Relaxed structures from a DFT study of interstitial C near the interface of amorphous Al2O3 on amorphous InGaZn4O7

They can include metastable forms and reference structures, such as a clean host or a free molecule. Learned potentials proposed many of the starting structures, and made any amorphous part.

A periodic cell (Al52CGa11In11O155Zn44, charge +1, net moment 1 μB), relaxed in r2SCAN:
274
Lattice="11 0 0 0 11 0 0 0 25.5228" pbc="T T T"
Al 3.481 1.368 0.025
Zn 0.228 1.264 0.098
Zn 3.504 4.39 0.058
O 8.519 7.778 0.147
O 5.498 3.939 0.195
Zn 5.007 8.56 0.311
Al 10.634 4.599 0.426
Zn 2.18 7.02 0.42
Ga 6.416 0.465 0.538
Zn 10.468 7.911 0.468
O 7.003 9.778 0.543
In 7.519 5.835 0.671
O 3.159 8.892 0.764
O 2.966 5.624 1.432
O 5.957 7.23 1.397
O 3.946 1.857 1.66
Zn 8.724 2.311 1.783
O 6.89 1.395 2.001
O 10.525 1.578 2.091
O 0.878 7.627 2.107
In 7.738 8.48 2.105
O 7.77 3.953 2.162
O 10.815 4.527 2.216
In 5.694 3.238 2.29
Zn 4.442 6.528 2.397
O 8.563 6.578 2.505
Zn 1.352 5.721 2.622
Zn 2.399 8.922 2.648
Zn 10.811 10.873 2.903
O 9.565 9.364 2.958
Ga 3.078 0.976 3.068
O 1.743 10.682 3.078
Zn 0.409 2.829 3.282
O 4.854 4.902 3.349
Zn 10.558 7.758 3.603
O 3.817 7.935 3.629
O 6.973 9.638 3.623
In 8.97 4.879 3.674
O 4.463 0.036 3.812
Zn 6.361 0.673 3.848
O 2.243 2.469 3.844
O 5.638 2.538 4.348
Zn 5.302 8.98 4.446
O 1.964 5.506 4.476
Ga 8.671 10.034 4.608
In 3.422 3.902 4.744
O 10.228 3.406 4.781
Zn 5.773 5.77 4.84
O 10.315 0.139 4.867
O 0.957 8.397 4.911
O 9.985 6.351 5.003
Zn 2.64 7.342 5.106
O 7.707 0.468 5.343
O 7.601 5.065 5.318
Zn 1.035 10.327 5.358
O 6.367 7.423 5.552
Zn 4.339 0.547 5.696
In 0.393 4.871 5.794
O 8.939 8.659 5.796
Zn 9.488 1.59 5.942
Ga 8.137 6.904 5.934
O 4.711 4.67 6.116
O 2.501 0.28 6.211
In 6.517 3.259 6.187
O 5.104 9.789 6.203
O 1.895 3.628 6.667
In 10.749 7.977 6.666
O 3.315 7.755 6.854
Zn 6.687 10.835 6.912
O 5.435 1.494 7.022
Zn 1.592 1.694 7.048
O 8.247 2.469 7.161
Zn 5.411 8.191 7.26
O 0.814 9.551 7.45
Zn 2.891 9.626 7.423
O 0.613 6.197 7.453
O 10.775 1.525 7.604
O 8.804 6.94 7.739
Zn 4.739 5.133 8.002
O 6.305 4.055 8.219
Zn 2.401 6.816 8.238
O 6.796 9.627 8.414
Ga 2.031 3.867 8.538
O 5.649 6.78 8.535
Zn 4.29 1.213 8.57
Zn 9.758 2.894 8.553
Zn 0.098 10.884 8.65
Zn 7.047 2.366 8.8
O 2.622 2.151 8.904
Zn 7.346 5.643 8.87
O 3.901 10.329 8.933
Zn 10.287 5.744 8.972
O 3.171 5.155 9.141
In 8.378 8.539 9.2
O 8.839 4.489 9.343
O 0.448 4.036 9.422
O 9.571 10.168 9.69
O 5.739 1.407 9.93
O 2.375 7.762 9.854
O 8.613 2.059 10.077
Zn 5.726 10.243 10.066
O 10.453 7.181 10.255
O 1.206 10.995 10.266
O 7.559 7.079 10.431
Zn 5.553 7.293 10.398
In 2.88 9.63 10.694
Ga 8.6 0.388 10.821
In 2.183 1.721 10.99
Ga 8.458 3.694 11.108
Ga 1.099 7.289 11.059
Zn 3.492 5.129 11.224
O 4.795 8.854 11.247
O 6.633 3.92 11.328
O 7.236 10.321 11.307
Ga 5.446 2.485 11.381
Zn 0.443 4.412 11.387
Zn 10.827 10.014 11.422
O 3.746 3.209 11.545
Zn 9.006 6.954 11.747
O 3.528 0.334 11.803
O 9.639 4.955 11.838
O 4.962 6.153 11.938
O 1.726 5.791 12.042
O 1.221 8.831 12.055
O 9.792 0.429 12.206
O 0.746 2.671 12.164
O 9.422 8.648 12.657
Zn 6.489 5.312 12.755
O 8.466 2.653 12.871
Zn 4.744 7.85 12.974
Zn 7.762 9.58 13.012
O 5.664 1.621 13.111
Ga 10.196 1.998 13.138
Al 4.147 0.537 13.411
O 8.014 6.228 13.603
Zn 0.031 8.581 13.695
Zn 9.68 5.287 13.792
O 3.025 7.531 13.878
Zn 4.308 3.278 13.995
Al 2.018 6.075 14.013
Ga 7.12 2.432 14.098
Zn 1.585 2.681 14.142
O 6.346 8.311 14.097
O 2.72 4.431 14.222
O 0.24 6.661 14.234
O 3.211 1.668 14.277
O 6.181 4.075 14.309
O 4.234 9.981 14.319
O 0.215 1.252 14.425
O 10.52 3.721 14.381
O 7.211 10.627 14.59
O 1.249 9.622 14.841
Al 2.869 8.921 14.937
Al 7.575 7.305 14.959
Al 5.791 9.747 15.233
Al 0.375 10.995 15.555
O 7.795 1.884 15.747
O 9.043 7.813 15.83
O 9.717 10.418 15.947
Al 8.132 0.177 15.953
Al 5.889 4.759 16.033
O 4.355 5.692 16
O 1.846 6.009 16.01
O 4.579 3.242 16.124
Al 10.74 3.758 16.099
Al 2.977 4.416 16.127
Al 0.2 6.692 16.059
O 6.848 6.353 16.238
O 1.482 3.257 16.252
O 5.298 0.159 16.538
O 10.091 5.407 16.577
O 3.192 8.408 16.588
O 6.351 8.889 16.688
Al 9.733 8.953 16.945
O 7.381 4.133 16.957
O 0.91 0.515 17.071
Al 4.816 1.788 17.087
O 0.333 8.183 17.059
O 9.848 2.829 17.233
Al 3.479 6.485 17.376
Al 1.599 1.996 17.516
Al 7.934 2.516 17.513
Al 8.491 5.397 17.488
O 7.708 0.013 17.698
Al 6.382 7.453 17.788
Al 1.923 8.647 17.818
O 3.267 1.555 17.94
O 3.085 4.697 17.925
Al 6.043 10.246 17.945
O 6.138 2.337 18.195
O 4.99 6.541 18.436
O 7.736 6.595 18.578
O 2.391 7.175 18.617
O 9.447 9.401 18.639
O 2.224 10.016 18.85
O 1.089 2.934 18.927
O 8.756 1.88 19.094
Al 10.166 3.068 19.064
O 9.14 4.568 19.05
O 5.889 8.827 19.051
Al 8.897 0.106 19.204
O 5.054 0.173 19.313
Al 3.289 0.369 19.256
Al 2.492 4.173 19.457
Al 5.765 3.044 19.753
Al 9.954 8.48 20.041
O 6.445 4.659 20.074
O 1.118 5.271 20.078
Al 8.166 5.597 20.127
Al 5.167 5.88 20.062
O 0.682 8.391 20.126
O 10.634 0.222 20.227
O 3.989 3.011 20.173
Al 1.957 6.96 20.319
Al 1.138 10.128 20.391
O 9.306 6.964 20.462
Al 4.94 8.576 20.52
O 7.709 10.657 20.495
O 3.549 5.513 20.645
Al 6.062 0.214 20.808
O 2.353 0.448 20.775
O 10.485 3.036 20.905
O 3.221 8.293 20.963
O 6.311 2.007 21.081
O 5.796 7.127 21.172
Al 0.537 4.333 21.414
Al 10.658 1.422 21.604
O 9.511 9.153 21.639
O 5.157 9.921 21.608
Al 3.81 2.778 21.946
O 8.397 5.494 22.035
O 2.18 3.692 22.054
O 1.787 6.618 22.143
Al 8.997 7.261 22.183
Al 8.361 10.435 22.199
O 9.042 1.173 22.276
O 0.912 10.039 22.351
Al 7.436 1.885 22.464
Al 3.264 5.411 22.529
Al 2.259 0.325 22.569
O 3.903 1.174 22.67
Al 2.898 8.102 22.744
O 6.715 0.278 22.834
O 4.657 4.111 22.822
O 0.941 1.623 22.925
O 10.811 4.693 23.012
O 7.595 7.944 22.97
Al 5.936 7.239 23.054
O 4.165 6.886 23.168
O 10.397 7.441 23.273
Al 10.572 9.268 23.349
Al 4.987 10.559 23.32
O 7.461 3.371 23.385
Al 8.943 4.537 23.377
O 3.194 9.874 23.478
Al 0.797 6.351 23.692
Al 1.514 3.309 23.832
O 8.933 9.948 23.848
Al 5.973 4.25 24.016
O 2.237 5.105 24.078
O 5.723 8.898 24.072
O 6.492 5.905 24.192
O 1.889 7.875 24.233
Al 7.665 8.904 24.528
O 3.002 2.762 24.67
O 8.008 1.161 24.918
O 4.94 0.458 25.007
Al 2.041 9.605 25.012
O 9.029 4.713 25.149
O 0.221 9.519 25.077
O 0.42 3.205 25.243
C 9.058 1.458 25.415
O 2.024 0.369 25.455
O 0.294 6.155 25.456

A periodic cell (Al52CGa11In11O155Zn44, charge +2), relaxed in r2SCAN:
274
Lattice="11 0 0 0 11 0 0 0 25.5228" pbc="T T T"
O 2.087 0.322 0.032
Zn 3.425 4.382 0.02
O 5.489 4.04 0.128
O 8.492 7.767 0.119
Zn 4.835 8.214 0.119
Zn 0.556 1.384 0.383
Al 10.569 4.583 0.434
Zn 10.445 7.881 0.468
In 7.431 5.845 0.575
Zn 2.042 7.034 0.558
O 7.11 9.868 0.609
O 3.112 8.786 0.746
Ga 5.784 10.985 1.145
O 5.846 7.147 1.335
O 3.868 2.077 1.539
O 2.917 5.565 1.457
Zn 8.5 2.005 1.916
O 10.376 1.446 2.001
O 6.694 1.295 2.142
In 5.649 3.188 2.086
O 0.71 7.484 2.082
In 7.784 8.456 2.062
O 10.712 4.483 2.222
O 7.73 3.733 2.26
Zn 4.432 6.351 2.416
O 8.29 6.455 2.471
Zn 1.294 5.646 2.65
Zn 3.093 9.282 2.628
O 4.61 10.632 2.58
Zn 10.963 10.785 2.889
O 9.615 9.348 2.963
Ga 3.235 1.144 3.055
Zn 0.24 2.771 3.243
O 1.919 10.74 3.216
O 4.891 4.682 3.387
In 8.905 4.832 3.635
O 7.048 9.544 3.648
O 2.067 2.534 3.684
O 3.928 7.817 3.665
Zn 10.649 7.786 3.65
Zn 6.208 0.425 3.893
O 4.598 1.804 4.276
O 1.966 5.507 4.498
Zn 5.491 8.704 4.456
Ga 8.734 10.064 4.582
O 10.361 0.166 4.832
O 10.173 3.392 4.81
In 3.329 3.782 4.759
Zn 5.783 5.649 4.842
O 9.891 6.348 4.965
O 0.953 8.393 5
Zn 2.634 7.368 5.082
O 7.715 0.548 5.225
Zn 1.102 10.341 5.294
O 7.585 4.944 5.351
O 6.376 7.303 5.604
Zn 4.329 0.632 5.83
In 0.363 4.883 5.77
O 8.924 8.712 5.826
Zn 9.533 1.641 5.919
Ga 8.178 6.91 5.936
O 5.235 9.918 5.943
O 4.758 4.481 6.11
O 2.518 0.259 6.252
In 6.614 3.334 6.428
O 1.884 3.617 6.638
In 10.722 8.02 6.733
O 3.367 7.84 6.833
Zn 6.792 10.905 6.864
O 5.554 1.54 7.095
Zn 1.6 1.682 7.072
O 8.276 2.386 7.255
Zn 5.395 8.331 7.265
O 0.62 6.209 7.421
O 0.784 9.582 7.5
Zn 2.772 9.63 7.514
O 10.785 1.545 7.597
O 8.826 6.964 7.743
Zn 4.763 5.184 7.97
Zn 2.428 6.838 8.187
O 6.754 9.635 8.33
O 6.301 4.085 8.382
Ga 2.049 3.879 8.513
O 5.652 6.832 8.498
Zn 4.326 1.241 8.612
Zn 9.802 2.895 8.601
Zn 0.069 10.927 8.673
O 2.643 2.162 8.883
Zn 7.076 2.363 8.923
O 3.927 10.34 8.903
Zn 7.356 5.678 8.952
Zn 10.3 5.749 8.967
O 3.179 5.184 9.091
In 8.335 8.579 9.207
O 0.471 4.041 9.409
O 8.854 4.492 9.353
O 9.554 10.188 9.679
O 2.359 7.807 9.795
O 5.749 1.388 9.987
O 8.654 2.065 10.127
Zn 5.717 10.248 10.074
O 10.459 7.187 10.241
O 1.205 0.015 10.268
O 7.55 7.099 10.431
Zn 5.522 7.294 10.374
In 2.877 9.648 10.696
Ga 8.606 0.383 10.85
In 2.183 1.739 10.991
Ga 1.111 7.301 11.026
Ga 8.472 3.704 11.146
Zn 3.493 5.136 11.216
O 4.784 8.859 11.232
O 6.643 3.921 11.347
O 7.267 10.249 11.258
Ga 5.439 2.502 11.415
Zn 0.453 4.425 11.386
Zn 10.829 10.015 11.432
O 3.737 3.221 11.502
Zn 9.02 6.959 11.739
O 3.539 0.349 11.789
O 9.652 4.972 11.843
O 4.965 6.161 11.919
O 1.738 5.806 12.013
O 1.237 8.835 12.036
O 9.789 0.418 12.234
O 0.732 2.679 12.152
O 9.439 8.654 12.635
Zn 6.483 5.324 12.765
O 8.466 2.654 12.884
Zn 4.743 7.853 12.969
Zn 7.768 9.562 13.014
O 5.666 1.621 13.121
Ga 10.197 2.003 13.149
Al 4.145 0.539 13.407
O 8.015 6.237 13.595
Zn 0.04 8.579 13.688
Zn 9.681 5.297 13.802
O 3.026 7.534 13.869
Zn 4.311 3.278 14.036
Al 2.021 6.081 14.015
Ga 7.12 2.439 14.111
Zn 1.581 2.691 14.143
O 6.346 8.309 14.084
O 2.718 4.434 14.211
O 0.241 6.662 14.223
O 3.205 1.674 14.26
O 6.178 4.081 14.313
O 4.233 9.98 14.305
O 0.226 1.253 14.422
O 10.514 3.72 14.376
O 7.213 10.62 14.58
O 1.248 9.623 14.83
Al 2.867 8.922 14.932
Al 7.573 7.305 14.959
Al 5.788 9.746 15.223
Al 0.372 10.994 15.552
O 7.782 1.876 15.754
O 9.043 7.818 15.819
O 9.714 10.42 15.947
Al 8.126 0.17 15.954
Al 5.884 4.762 16.04
O 4.348 5.692 15.993
O 1.839 6.01 16
O 4.574 3.242 16.127
Al 10.732 3.758 16.096
Al 2.963 4.423 16.129
Al 0.191 6.693 16.052
O 1.476 3.261 16.245
O 6.852 6.348 16.234
O 5.293 0.157 16.525
O 10.08 5.407 16.564
O 3.19 8.409 16.581
O 6.336 8.878 16.677
Al 9.729 8.953 16.944
O 7.367 4.127 16.962
O 0.909 0.517 17.064
Al 4.811 1.783 17.086
O 0.329 8.182 17.051
O 9.836 2.828 17.226
Al 3.483 6.488 17.375
Al 1.592 1.999 17.509
Al 7.92 2.51 17.517
Al 8.482 5.391 17.485
O 7.694 10.995 17.696
Al 6.381 7.449 17.787
Al 1.917 8.644 17.809
O 3.26 1.556 17.931
O 3.078 4.7 17.924
Al 6.028 10.232 17.93
O 6.125 2.327 18.203
O 4.996 6.527 18.424
O 7.73 6.589 18.576
O 2.4 7.18 18.613
O 9.437 9.391 18.639
O 2.207 10.013 18.84
O 1.081 2.936 18.919
O 9.132 4.563 19.045
O 5.879 8.822 19.049
O 8.746 1.866 19.085
Al 10.155 3.06 19.051
Al 8.884 0.091 19.206
Al 3.267 0.364 19.239
O 5.027 0.146 19.297
Al 2.482 4.172 19.455
Al 5.744 3.042 19.757
Al 9.951 8.477 20.044
O 6.437 4.651 20.088
O 1.107 5.28 20.067
Al 8.164 5.595 20.125
Al 5.164 5.883 20.054
O 0.678 8.378 20.116
O 10.64 0.206 20.213
O 3.971 3.008 20.173
Al 1.955 6.963 20.312
Al 1.14 10.112 20.389
O 9.283 6.971 20.469
Al 4.935 8.596 20.529
O 7.688 10.64 20.502
O 3.544 5.528 20.64
Al 6.039 0.197 20.768
O 2.363 0.436 20.772
O 10.467 3.029 20.882
O 3.219 8.315 20.968
O 6.276 1.974 21.076
O 5.792 7.135 21.159
Al 0.52 4.324 21.385
Al 10.647 1.413 21.575
O 9.525 9.158 21.643
O 5.189 9.928 21.648
Al 3.769 2.766 21.948
O 2.154 3.688 22.016
O 8.408 5.489 22.043
O 1.787 6.626 22.136
O 9.018 1.161 22.212
Al 8.986 7.27 22.193
Al 8.346 10.412 22.208
O 0.934 10.001 22.348
Al 7.418 1.864 22.43
Al 3.258 5.424 22.516
Al 2.258 0.307 22.559
O 3.897 1.169 22.705
Al 2.875 8.115 22.746
O 4.636 4.109 22.791
O 6.75 0.291 22.945
O 0.927 1.606 22.895
O 10.818 4.601 23.023
Al 5.953 7.271 23.01
O 7.591 8.013 22.954
O 4.172 6.914 23.182
O 10.396 7.423 23.27
O 7.464 3.331 23.384
Al 8.945 4.51 23.369
Al 10.573 9.258 23.351
Al 5.015 10.581 23.386
O 3.188 9.867 23.506
Al 0.818 6.36 23.703
Al 1.429 3.32 23.779
Al 5.969 4.259 23.943
O 8.947 9.962 23.856
O 2.221 5.097 24.048
O 6.507 5.911 24.096
O 5.735 8.901 24.117
O 1.891 7.838 24.252
O 2.928 2.755 24.595
Al 7.641 8.984 24.564
O 9.483 1.286 24.715
Al 2.026 9.565 25.014
O 4.911 0.407 25.086
O 8.974 4.68 25.148
O 0.222 9.493 25.08
O 0.395 3.187 25.274
C 8.616 1.569 25.372
O 0.257 6.102 25.425
Al 3.497 1.394 25.463

A periodic cell (Al52CGa11In11O155Zn44, charge +2), relaxed in r2SCAN:
274
Lattice="11 0 0 0 11 0 0 0 25.5228" pbc="T T T"
O 2.097 0.391 0.08
Zn 0.339 1.259 0.148
Al 3.551 1.399 0.075
Zn 3.575 4.415 0.072
O 5.585 4.074 0.162
O 8.509 7.818 0.163
Al 10.642 4.587 0.41
Zn 2.15 7.043 0.375
Zn 4.959 8.579 0.445
Ga 6.554 0.43 0.469
Zn 10.447 7.923 0.482
In 7.478 5.76 0.69
O 6.71 9.619 0.749
O 3.092 8.842 0.775
O 2.939 5.645 1.398
O 5.939 7.122 1.406
O 3.974 1.938 1.697
Zn 8.701 2.246 1.693
O 6.928 1.382 1.975
O 10.474 1.565 1.993
O 7.792 3.923 2.095
O 0.811 7.646 2.065
O 10.824 4.504 2.187
In 7.685 8.392 2.206
In 5.721 3.214 2.309
Zn 4.406 6.489 2.42
O 8.573 6.526 2.478
Zn 1.329 5.732 2.598
Zn 2.339 8.914 2.688
O 9.531 9.358 2.938
Zn 10.787 10.874 2.896
O 1.722 10.702 3.034
Ga 3.072 0.984 3.062
Zn 0.379 2.803 3.242
O 4.829 4.859 3.354
Zn 10.528 7.756 3.614
O 3.789 7.927 3.615
In 8.959 4.833 3.663
O 6.956 9.614 3.684
O 4.457 0.035 3.794
Zn 6.379 0.646 3.831
O 2.209 2.463 3.826
O 5.712 2.503 4.34
O 1.936 5.507 4.451
Zn 5.259 8.973 4.462
Ga 8.665 10.027 4.619
O 10.31 0.14 4.839
O 10.217 3.379 4.75
In 3.371 3.9 4.75
Zn 5.752 5.743 4.851
O 0.953 8.396 4.88
O 9.975 6.32 4.979
Zn 2.624 7.324 5.111
O 7.591 5.048 5.296
O 7.712 0.452 5.366
Zn 1.012 10.321 5.385
O 6.359 7.402 5.545
Zn 4.343 0.558 5.677
In 0.372 4.852 5.779
O 8.958 8.624 5.76
Zn 9.48 1.576 5.945
Ga 8.132 6.88 5.929
O 4.695 4.632 6.109
O 2.503 0.281 6.185
In 6.523 3.236 6.187
O 5.061 9.778 6.215
O 1.884 3.621 6.649
In 10.752 7.958 6.667
O 3.314 7.733 6.844
Zn 6.668 10.821 6.915
O 5.431 1.481 7.015
Zn 1.597 1.681 7.048
O 8.257 2.469 7.165
Zn 5.425 8.175 7.263
O 0.611 6.178 7.439
O 0.822 9.545 7.417
Zn 2.937 9.625 7.39
O 10.778 1.508 7.591
O 8.808 6.933 7.726
Zn 4.736 5.114 7.996
O 6.305 4.043 8.209
Zn 2.401 6.809 8.235
O 6.789 9.594 8.398
Ga 2.026 3.862 8.526
O 5.649 6.758 8.531
Zn 4.295 1.211 8.57
Zn 9.77 2.881 8.553
Zn 0.107 10.866 8.639
Zn 7.06 2.366 8.806
O 2.621 2.147 8.889
Zn 7.343 5.628 8.872
O 3.905 10.327 8.929
Zn 10.285 5.733 8.972
O 3.167 5.146 9.132
In 8.38 8.527 9.203
O 8.838 4.48 9.339
O 0.447 4.02 9.417
O 9.577 10.158 9.677
O 2.373 7.756 9.848
O 5.747 1.399 9.925
O 8.627 2.051 10.076
Zn 5.727 10.232 10.058
O 10.454 7.176 10.247
O 1.208 10.986 10.255
O 7.561 7.065 10.429
Zn 5.555 7.281 10.391
In 2.883 9.623 10.686
Ga 8.61 0.377 10.812
In 2.183 1.713 10.978
Ga 8.466 3.685 11.107
Ga 1.1 7.281 11.054
Zn 3.495 5.121 11.216
O 4.798 8.845 11.237
O 6.64 3.909 11.326
O 7.247 10.304 11.287
Ga 5.449 2.478 11.375
Zn 0.449 4.395 11.385
Zn 10.833 10.001 11.411
O 3.748 3.2 11.539
Zn 9.011 6.946 11.745
O 3.524 0.328 11.801
O 9.647 4.945 11.833
O 4.967 6.141 11.934
O 1.727 5.78 12.035
O 1.227 8.823 12.051
O 9.797 0.411 12.204
O 0.749 2.655 12.17
Zn 6.497 5.304 12.749
O 9.43 8.639 12.657
O 8.476 2.641 12.871
Zn 4.753 7.841 12.962
Zn 7.771 9.576 12.998
O 5.662 1.621 13.111
Ga 10.2 1.977 13.137
Al 4.144 0.536 13.408
O 8.022 6.222 13.6
Zn 0.042 8.582 13.69
Zn 9.685 5.276 13.783
O 3.03 7.522 13.861
Zn 4.314 3.275 13.984
Al 2.02 6.068 13.998
Ga 7.126 2.425 14.09
Zn 1.585 2.668 14.138
O 6.363 8.317 14.08
O 2.721 4.421 14.216
O 0.241 6.659 14.225
O 3.214 1.663 14.288
O 6.199 4.071 14.311
O 4.242 9.977 14.311
O 10.522 3.717 14.391
O 0.199 1.248 14.452
O 7.222 10.638 14.579
Al 2.881 8.911 14.919
O 1.26 9.62 14.852
Al 7.584 7.3 14.952
Al 5.805 9.743 15.207
Al 0.373 10.982 15.574
O 7.806 1.887 15.753
Al 8.137 0.175 15.95
O 9.039 7.802 15.853
Al 5.902 4.769 16.025
O 4.355 5.685 15.993
O 1.849 6.005 15.998
Al 0.205 6.695 16.045
O 9.714 10.406 15.981
O 4.593 3.249 16.112
Al 10.75 3.76 16.104
Al 2.98 4.416 16.111
O 6.807 6.372 16.213
O 1.485 3.254 16.259
O 5.301 0.163 16.53
O 10.123 5.407 16.599
O 3.215 8.38 16.567
O 6.364 8.9 16.674
O 7.406 4.159 16.989
O 0.333 8.185 17.047
Al 9.725 8.936 16.982
O 0.899 0.517 17.095
Al 4.832 1.797 17.062
O 9.832 2.881 17.271
Al 3.492 6.481 17.363
Al 1.606 1.995 17.515
Al 7.935 2.518 17.502
Al 8.56 5.375 17.534
O 7.696 0.033 17.707
Al 6.4 7.444 17.754
Al 1.93 8.613 17.767
O 3.284 1.565 17.924
O 3.099 4.692 17.917
Al 6.044 10.238 17.92
O 6.147 2.35 18.185
O 4.998 6.559 18.442
O 7.772 6.607 18.545
O 2.37 7.148 18.594
O 9.448 9.436 18.673
O 2.276 9.975 18.794
O 1.096 2.924 18.937
O 5.926 8.832 19.042
O 8.775 1.875 19.118
Al 10.171 3.085 19.091
Al 8.858 0.104 19.183
Al 3.324 0.349 19.194
O 9.203 4.642 19.151
O 5.081 0.157 19.308
Al 2.5 4.153 19.431
Al 5.788 3.091 19.728
O 6.465 4.705 20.093
O 1.135 5.226 20.103
Al 8.172 5.727 20.143
Al 5.173 5.912 20.072
O 0.633 8.35 20.116
O 4.015 3.063 20.166
Al 9.935 8.706 20.205
O 10.687 0.081 20.302
Al 1.949 6.935 20.294
Al 1.271 10.043 20.331
Al 4.96 8.608 20.5
O 9.035 7.295 20.572
O 7.753 10.602 20.56
O 2.414 0.436 20.709
O 3.553 5.554 20.664
Al 6.08 0.214 20.799
O 10.497 2.955 20.931
O 3.235 8.325 20.887
O 6.36 2.014 21.021
O 5.819 7.165 21.189
Al 0.568 4.244 21.412
Al 10.663 1.334 21.621
O 5.193 9.926 21.643
Al 3.833 2.828 21.934
O 9.682 9.347 22.004
O 2.165 3.602 22.081
O 8.46 5.544 22.058
O 1.777 6.653 22.126
O 1.294 9.728 22.218
O 9.041 1.143 22.336
Al 8.926 7.289 22.312
Al 8.302 10.434 22.308
Al 7.457 1.937 22.407
Al 2.373 0.305 22.491
Al 3.299 5.521 22.527
O 3.967 1.211 22.621
Al 2.807 8.248 22.664
O 4.665 4.183 22.805
O 6.715 0.352 22.857
O 0.964 1.413 22.909
O 10.851 4.652 23.003
Al 5.881 7.372 23.04
O 7.612 8.239 22.995
O 4.11 7.029 23.151
O 10.396 7.349 23.282
Al 0.006 9.038 23.262
O 7.487 3.397 23.365
Al 8.993 4.523 23.37
Al 5.002 10.627 23.36
O 3.249 9.966 23.566
Al 0.809 6.272 23.666
Al 1.576 3.322 23.855
Al 6.012 4.351 23.957
O 2.276 5.126 24.052
O 6.53 6.022 24.081
O 5.67 8.924 24.134
O 1.776 7.976 24.166
O 8.563 10.327 24.309
O 3.05 2.776 24.69
Al 7.453 8.866 24.712
C 8.325 0.424 25.028
O 4.992 0.511 25.029
O 0.195 9.645 24.959
O 9.04 4.736 25.131
Al 2.07 9.678 25.056
O 9.228 1.247 25.24
O 0.418 3.182 25.203
O 0.312 6.144 25.431
